## Co3Pt2Al3 (space group R-3m, no. 166)
DFT (PBEsol) results
atomic volume: 13 Å3/atom